Relaxed structures from a DFT study of these cases:
- an O dangling bond (backed by one Si) with Cl in place of the O near the interface of SiO2 on Si0.5Ge0.5(001) strained to Si
- an O dangling bond (backed by one Si) near the interface of SiO2 on Si0.5Ge0.5(001) strained to Si

They can include metastable forms and reference structures, such as a clean host or a free molecule. Learned potentials proposed many of the starting structures, and made any amorphous part.

A periodic cell (ClGe44H5O68Si89), relaxed in r2SCAN:
207
Lattice="10.8886 0 0 0 10.8886 0 0.5626 0.159 30.5215" pbc="T T T"
O 2.864 8.173 0.139
O 8.366 2.679 0.275
Si 4.407 4.151 0.613
Si 1.692 7.1 0.593
Si 3.941 9.331 0.623
Si 1.32 1.257 0.698
Si 7.28 1.547 0.788
Si 7.503 7.358 0.773
Si 9.145 9.11 0.755
Si 9.415 3.803 0.879
Si 2.802 5.396 1.855
Ge 5.619 8.238 1.947
Si 8.289 5.508 2.033
Ge 0.14 8.236 1.977
Si 2.81 10.89 1.998
Ge 5.713 2.81 2.057
Si 8.283 10.824 2.13
Ge 0.099 2.639 2.174
Ge 4.202 6.766 3.303
Ge 4.213 1.394 3.363
Si 1.534 4.087 3.389
Ge 9.712 6.799 3.443
Si 1.492 9.564 3.432
Si 7.003 4.164 3.495
Si 6.878 9.556 3.492
Ge 9.622 1.27 3.567
Si 2.875 8.179 4.741
Si 2.883 2.77 4.792
Ge 5.541 5.441 4.845
Si 8.303 8.197 4.805
Si 8.318 2.767 4.862
Ge 0.173 5.396 4.853
Ge 0.146 10.813 4.936
Ge 5.529 10.902 4.873
Ge 1.548 1.386 6.229
Si 4.186 4.085 6.246
Ge 1.569 6.819 6.215
Ge 6.97 6.826 6.229
Si 4.153 9.511 6.22
Ge 6.96 1.395 6.253
Si 9.664 4.069 6.261
Si 9.611 9.489 6.279
Si 2.863 5.425 7.649
Si 8.298 5.408 7.622
Ge 0.148 8.169 7.644
Ge 5.574 8.215 7.637
Si 2.837 10.853 7.629
Si 8.287 10.868 7.649
Ge 0.157 2.743 7.67
Ge 5.581 2.774 7.661
Ge 4.178 1.356 9.017
Ge 9.648 6.765 9.033
Si 1.509 9.527 9.05
Ge 9.632 1.349 9.07
Si 1.544 4.081 9.058
Si 6.983 4.095 9.063
Ge 4.203 6.809 9.063
Si 6.946 9.548 9.056
Si 2.885 2.743 10.447
Si 8.297 8.167 10.394
Ge 5.547 10.889 10.449
Si 8.303 2.754 10.475
Ge 5.601 5.417 10.475
Ge 11.028 5.379 10.456
Si 2.852 8.207 10.455
Ge 11.022 10.841 10.479
Ge 1.538 6.773 11.845
Si 9.594 9.476 11.817
Ge 1.561 1.355 11.855
Ge 6.908 1.401 11.873
Si 4.219 4.068 11.869
Si 9.662 4.063 11.888
Ge 7.006 6.812 11.87
Si 4.168 9.568 11.86
Ge 10.955 8.107 13.206
Ge 5.584 8.239 13.202
Si 8.21 10.798 13.168
Ge 11.07 2.723 13.267
Si 2.907 5.407 13.258
Si 8.339 5.412 13.289
Si 2.862 10.884 13.324
Ge 5.558 2.79 13.375
Ge 9.596 1.239 14.491
Si 1.458 9.429 14.548
Ge 4.269 6.841 14.627
Si 1.594 4.068 14.661
Si 7.018 4.142 14.743
Si 6.913 9.532 14.672
Ge 4.17 1.39 14.826
Ge 9.641 6.772 14.762
Si 10.931 10.711 15.84
Si 8.375 2.65 15.959
Si 2.802 8.159 15.966
Ge 11.127 5.379 16.095
Ge 5.815 5.699 16.125
Si 8.269 8.232 16.081
Si 3.023 2.981 16.231
Ge 5.615 10.878 16.178
O 1.087 0.897 16.511
Si 10.079 3.597 17.243
Si 7.317 1.157 17.412
Si 4.235 4.589 17.369
Si 1.832 6.571 17.394
Si 3.975 9.593 17.36
Si 9.446 9.751 17.366
Si 0.797 1.976 17.685
O 2.292 2.626 17.719
Ge 6.949 7.175 17.775
O 3.067 5.621 17.916
O 8.412 10.92 17.911
H 3.058 10.544 18.049
H 9.656 3.974 18.604
O 6.818 2.004 18.716
O 5.019 3.969 18.657
O 1.12 7.202 18.716
O 10.004 8.957 18.694
Si 5.338 8.539 18.888
O 11.184 1.111 18.967
Si 6.341 3.398 19.384
O 7.562 4.473 19.417
Si 10.648 7.666 19.444
O 9.608 6.41 19.471
Si 8.024 6.026 19.656
O 5.945 9.826 19.734
O 4.753 7.507 20.033
Si 10.929 1.202 20.557
O 5.898 3.086 20.892
O 11.062 8.136 20.936
O 9.353 1.174 20.975
O 0.718 2.609 20.981
O 7.757 6.322 21.246
Si 5.655 10.379 21.234
O 0.727 10.779 21.23
O 4.673 0.771 21.3
O 3.308 2.967 21.47
Si 4.56 7.639 21.641
Si 4.762 2.326 21.741
O 7.062 10.862 21.845
Si 1.807 3.3 21.944
O 1.58 4.909 21.93
Si 10.965 9.44 21.887
O 3.037 7.215 21.986
Si 8.615 0.255 22.109
O 4.931 9.171 22.051
O 9.389 9.723 22.149
O 5.523 6.646 22.464
Si 7.025 6.102 22.683
Si 2.334 6.03 22.839
O 7.006 4.544 23.146
O 5.235 2.516 23.276
O 0.826 9.159 23.281
O 8.753 0.996 23.53
O 3.476 5.211 23.627
Cl 1.479 2.477 23.775
O 1.331 6.669 23.921
O 7.702 6.966 23.875
Si 6.22 3.498 24.117
Si 0.675 8.048 24.446
O 10.019 7.754 24.725
Si 8.141 1.23 25.001
O 7.232 2.568 24.966
O 5.347 4.353 25.174
Si 3.944 5.148 25.165
Si 8.595 7.215 25.203
O 7.266 10.813 25.44
O 4.146 6.646 25.736
O 1.362 8.583 25.788
O 2.779 4.372 25.95
O 9.396 1.477 25.989
O 8.751 5.808 26.007
O 7.979 8.356 26.184
O 5.472 8.892 26.233
H 2.812 10.586 26.334
Si 6.936 9.572 26.439
O 0.806 2.72 26.721
Si 4.588 7.691 26.89
Si 2.151 9.419 26.926
Si 10.197 2.252 27.157
Si 2.092 3.594 27.168
O 9.373 3.613 27.504
Si 9.013 5.2 27.488
O 3.274 8.394 27.534
O 3.201 2.611 27.814
O 5.374 4.158 27.916
O 6.989 10.18 27.947
O 5.439 6.845 27.992
O 10.259 6.034 28.14
O 1.103 9.938 28.051
O 5.455 1.457 28.243
O 1.686 4.718 28.247
O 7.659 5.405 28.344
O 10.36 1.177 28.366
Si 4.642 2.829 28.505
Si 6.067 5.472 28.588
Si 6.206 0.234 29.005
Si 0.602 5.553 29.088
Si 11.039 10.762 29.069
O 9.931 9.752 29.7
O 1.401 6.773 29.789
O 5.124 10.218 29.81
H 7.773 7.279 29.864
O 7.271 0.914 30.003
O 4.477 3.132 30.092
H 2.459 2.331 30.235
O 10.852 4.556 30.171
O 5.774 5.406 30.192
O 0.987 0.342 30.366

A periodic cell (ClGe44H5O68Si89), relaxed in HSE06:
207
Lattice="10.8886 0 0 0 10.8886 0 0.5626 0.159 30.5215" pbc="T T T"
O 2.873 8.165 0.157
O 8.366 2.68 0.296
Si 4.413 4.161 0.619
Si 1.702 7.094 0.605
Si 3.945 9.324 0.64
Si 1.328 1.239 0.706
Si 7.281 1.545 0.796
Si 7.516 7.354 0.793
Si 9.155 9.112 0.764
Si 9.416 3.799 0.895
Si 2.814 5.4 1.869
Ge 0.145 8.231 1.986
Ge 5.627 8.232 1.958
Si 2.805 10.872 2.014
Ge 5.71 2.806 2.062
Si 8.293 5.503 2.052
Si 8.284 10.821 2.136
Ge 0.109 2.631 2.177
Ge 4.208 6.766 3.316
Ge 4.21 1.389 3.367
Si 1.543 4.083 3.393
Si 1.493 9.553 3.448
Si 7.002 4.16 3.504
Ge 9.716 6.797 3.453
Si 6.884 9.554 3.498
Ge 9.625 1.268 3.571
Si 2.885 2.767 4.796
Si 2.879 8.174 4.752
Si 8.306 8.196 4.81
Si 8.319 2.765 4.865
Ge 0.18 5.391 4.856
Ge 5.543 5.437 4.853
Ge 0.145 10.808 4.942
Ge 5.529 10.9 4.876
Ge 1.549 1.383 6.232
Ge 1.573 6.812 6.221
Ge 6.974 6.824 6.233
Si 4.155 9.51 6.224
Ge 6.963 1.392 6.254
Si 4.185 4.082 6.251
Si 9.665 4.066 6.261
Si 9.609 9.486 6.285
Si 8.301 5.403 7.622
Ge 0.149 8.165 7.643
Ge 5.575 8.213 7.638
Si 2.839 10.849 7.63
Ge 0.157 2.74 7.67
Ge 5.583 2.772 7.66
Si 2.866 5.419 7.654
Si 8.287 10.864 7.651
Ge 4.179 1.354 9.015
Ge 9.648 6.762 9.032
Si 1.51 9.524 9.047
Ge 9.631 1.347 9.07
Si 1.544 4.077 9.059
Si 6.986 4.092 9.06
Ge 4.203 6.807 9.065
Si 6.947 9.546 9.057
Si 2.885 2.741 10.444
Si 8.297 8.165 10.39
Ge 5.549 10.888 10.448
Si 8.301 2.752 10.473
Ge 5.603 5.414 10.47
Ge 11.03 5.378 10.454
Si 2.85 8.206 10.453
Ge 11.023 10.837 10.474
Ge 1.562 1.35 11.849
Ge 1.538 6.772 11.846
Si 9.593 9.474 11.81
Ge 6.908 1.4 11.874
Si 4.219 4.066 11.861
Si 9.659 4.063 11.881
Ge 7.006 6.811 11.865
Si 4.164 9.568 11.854
Si 2.911 5.404 13.25
Ge 10.952 8.109 13.203
Ge 5.579 8.238 13.191
Si 8.212 10.792 13.16
Ge 11.069 2.722 13.254
Si 8.337 5.41 13.28
Si 2.862 10.881 13.319
Ge 5.552 2.789 13.37
Ge 9.6 1.237 14.479
Si 1.46 9.431 14.546
Si 1.594 4.064 14.645
Ge 4.267 6.84 14.62
Si 7.014 4.143 14.731
Si 6.909 9.53 14.66
Ge 4.165 1.387 14.821
Ge 9.634 6.773 14.753
Si 10.929 10.71 15.834
Si 8.372 2.649 15.936
Si 2.803 8.158 15.961
Ge 11.129 5.378 16.07
Ge 5.815 5.701 16.116
Si 8.253 8.226 16.07
Si 3.011 2.98 16.22
Ge 5.614 10.874 16.166
O 1.075 0.882 16.531
Si 10.073 3.6 17.214
Si 9.434 9.745 17.343
Si 7.318 1.159 17.392
Si 4.228 4.586 17.353
Si 1.829 6.565 17.379
Si 3.979 9.59 17.354
Si 0.786 1.983 17.68
O 2.279 2.631 17.702
Ge 6.941 7.172 17.775
O 3.064 5.62 17.897
O 8.411 10.921 17.884
H 3.063 10.543 18.037
O 5.022 3.967 18.633
H 9.64 3.993 18.566
O 6.82 2.014 18.687
O 1.107 7.192 18.694
O 9.997 8.944 18.659
Si 5.332 8.54 18.891
O 11.17 1.155 18.98
Si 6.338 3.397 19.366
O 7.557 4.473 19.411
Si 10.641 7.666 19.423
O 9.601 6.413 19.471
Si 8.022 6.021 19.657
O 5.935 9.826 19.735
O 4.747 7.515 20.037
Si 10.919 1.223 20.568
O 5.886 3.078 20.867
O 11.062 8.155 20.904
O 9.346 1.187 20.991
O 0.704 2.62 21.014
O 7.76 6.309 21.246
Si 5.65 10.38 21.233
O 0.718 10.792 21.22
O 4.669 0.77 21.296
O 3.301 2.965 21.462
Si 4.563 7.645 21.644
Si 4.756 2.325 21.727
O 7.059 10.86 21.838
Si 10.959 9.448 21.864
Si 1.811 3.301 21.959
O 1.585 4.908 21.954
O 3.046 7.21 21.991
Si 8.609 0.252 22.108
O 4.925 9.178 22.051
O 9.384 9.723 22.125
O 5.539 6.668 22.466
Si 7.032 6.106 22.685
Si 2.337 6.037 22.851
O 6.991 4.552 23.151
O 5.231 2.521 23.256
O 0.816 9.164 23.257
O 8.747 0.967 23.539
O 3.476 5.226 23.644
Cl 1.513 2.463 23.783
O 1.33 6.688 23.919
O 7.726 6.958 23.874
Si 6.209 3.495 24.108
Si 0.676 8.069 24.435
O 10.027 7.776 24.736
O 7.225 2.562 24.944
Si 8.133 1.228 25.002
O 5.332 4.328 25.176
Si 3.943 5.143 25.178
Si 8.606 7.227 25.205
O 7.256 10.823 25.461
O 4.164 6.633 25.753
O 1.376 8.623 25.76
O 9.387 1.494 25.985
O 2.771 4.38 25.962
O 8.772 5.829 26.019
O 7.976 8.368 26.175
O 5.473 8.886 26.249
Si 6.93 9.576 26.449
H 2.829 10.603 26.359
O 0.808 2.714 26.723
Si 4.588 7.686 26.901
Si 2.154 9.429 26.923
Si 10.196 2.255 27.153
Si 2.087 3.593 27.174
O 9.384 3.623 27.5
Si 9.021 5.208 27.494
O 3.266 8.389 27.523
O 3.203 2.622 27.82
O 5.384 4.157 27.927
O 5.431 6.843 28.009
O 1.095 9.934 28.042
O 6.973 10.183 27.957
O 10.26 6.035 28.162
O 5.445 1.461 28.272
O 1.669 4.706 28.256
O 7.66 5.412 28.336
O 10.356 1.168 28.351
Si 4.64 2.838 28.517
Si 6.072 5.473 28.595
Si 6.202 0.237 29.022
Si 0.601 5.548 29.105
Si 11.04 10.761 29.062
O 9.941 9.754 29.711
O 1.417 6.754 29.806
O 5.129 10.222 29.836
H 7.793 7.262 29.887
O 7.271 0.915 30.013
O 4.463 3.158 30.097
O 10.847 4.564 30.192
O 5.79 5.404 30.198
O 0.994 0.352 30.348
H 2.508 2.305 30.265
